CoNiCu6 in P3m1, (11-20) surface, 5.0 Å film | DFT-HSE06 | magnetic moment per atom: 0.37 Bohr magnetons per atom
PuOI in P4/nmm | DFT-r2SCAN | magnetic moment per atom: 1.67 Bohr magnetons per atom